intermetallic RhCdSn (Fddd, orthorhombic)
functional: DFT-r2SCAN
shear modulus: 35 GPa
modulus of elasticity in tension: 95 GPa

Ta5C4N (R-3m)
functional: DFT-r2SCAN
shear modulus: 202 GPa
modulus of elasticity in tension: 505 GPa

GdZr₇O₁₅F (P1, triclinic)
functional: DFT-r2SCAN
shear modulus: 95 GPa
modulus of elasticity in tension: 243 GPa

Pt2AuAl (Pmma)
functional: DFT-r2SCAN
shear modulus: 57 GPa
modulus of elasticity in tension: 155 GPa

Rb₄BaSrTh₂O₈ (C2/m, monoclinic)
functional: DFT-r2SCAN
shear modulus: 34 GPa
modulus of elasticity in tension: 86 GPa

Cu₃GeNb₃O₁₁ (R3̄c, rhombohedral)
functional: r2SCAN+U
shear modulus: 42 GPa
modulus of elasticity in tension: 117 GPa

cesium yttrium telluride (CsY₂Te₃) (P3̄m1, trigonal)
functional: r2SCAN+rVV10
shear modulus: 22 GPa
modulus of elasticity in tension: 56 GPa

intermetallic Fe₆RuRh (Pmma, orthorhombic)
functional: DFT-r2SCAN
shear modulus: 76 GPa
modulus of elasticity in tension: 201 GPa

G-phase Zr₆Ni₁₆Ge₇
functional: DFT-r2SCAN
shear modulus: 91 GPa
modulus of elasticity in tension: 236 GPa

SrSi₂O₂ (P3̄m1, trigonal)
functional: DFT-r2SCAN
shear modulus: 53 GPa
modulus of elasticity in tension: 132 GPa

lithium tantalum nitride (Li₇Ta₁₁N₁₆) (P2/c, monoclinic)
functional: DFT-r2SCAN
shear modulus: 173 GPa
modulus of elasticity in tension: 411 GPa

cobalt beryllium silicide (CoBe₄Si) (P6̄m2, hexagonal)
functional: DFT-r2SCAN
shear modulus: 124 GPa
modulus of elasticity in tension: 295 GPa

Cu₂W₄O₁₁Te₂ (Immm, orthorhombic)
functional: DFT-r2SCAN
shear modulus: 41 GPa
modulus of elasticity in tension: 100 GPa

cobalt nickel silicide (CoNi₂Si₆) (P3̄m1, trigonal)
functional: DFT-r2SCAN
shear modulus: 89 GPa
modulus of elasticity in tension: 230 GPa

KHfAsSe (R3m)
functional: DFT-r2SCAN
shear modulus: 33 GPa
modulus of elasticity in tension: 80 GPa

strontium calcium oxide (SrCa₄O₅) (C2/m, monoclinic)
functional: DFT-r2SCAN
shear modulus: 75 GPa
modulus of elasticity in tension: 184 GPa

strontium titanium nitride (SrTi₂N₃) (Immm, orthorhombic)
functional: DFT-PBEsol
shear modulus: 107 GPa
modulus of elasticity in tension: 267 GPa

scandium bismuth oxide (Sc₂BiO) (P4/nmm, tetragonal)
functional: r2SCAN+rVV10
shear modulus: 40 GPa
modulus of elasticity in tension: 106 GPa

Ti₂O₃F₂ (Cmmm, orthorhombic)
functional: DFT-r2SCAN
shear modulus: 70 GPa
modulus of elasticity in tension: 185 GPa

Mg2NiIr5B2 (P4/mbm)
functional: DFT-r2SCAN
shear modulus: 108 GPa
modulus of elasticity in tension: 282 GPa

magnesium cadmium zinc telluride (Mg₂CdZnTe₄) (P4̄2m, tetragonal)
functional: r2SCAN+rVV10
shear modulus: 15 GPa
modulus of elasticity in tension: 41 GPa

bismuth aluminum tungsten oxide (BiAlWO₆) (Pna2₁, orthorhombic)
functional: DFT-r2SCAN
shear modulus: 94 GPa
modulus of elasticity in tension: 229 GPa

KNbTe2 (R3m)
functional: r2SCAN+rVV10
shear modulus: 31 GPa
modulus of elasticity in tension: 77 GPa

intermetallic YScIr₂ (Fm3̄m, cubic)
functional: DFT-r2SCAN
shear modulus: 44.8 GPa
modulus of elasticity in tension: 123 GPa

vanadium(II) phosphate (P2₁/c, monoclinic)
functional: r2SCAN+U
shear modulus: 54 GPa
modulus of elasticity in tension: 135 GPa

RbYThTiO₆ (P4/nmm, tetragonal)
functional: r2SCAN+rVV10
shear modulus: 55 GPa
modulus of elasticity in tension: 142 GPa

W₂O₃(PO₄)₂ (P2₁/c, monoclinic)
functional: r2SCAN+U
shear modulus: 56 GPa
modulus of elasticity in tension: 136 GPa

K3La2Cd4As3Se4 (P-3m1)
functional: DFT-r2SCAN
shear modulus: 21 GPa
modulus of elasticity in tension: 54 GPa

strontium calcium copper nitride (SrCa₃Cu₄N₄) (Imm2, orthorhombic)
functional: DFT-r2SCAN
shear modulus: 34 GPa
modulus of elasticity in tension: 89 GPa

orthorhombic manganese orthovanadate
functional: r2SCAN+U
shear modulus: 50 GPa
modulus of elasticity in tension: 132 GPa

Ag₄HgGe₂S₇ (Cc, monoclinic)
functional: DFT-r2SCAN
shear modulus: 14 GPa
modulus of elasticity in tension: 39 GPa

τ1-Fe₃Al₃Si₂
functional: DFT-r2SCAN
shear modulus: 105 GPa
modulus of elasticity in tension: 255 GPa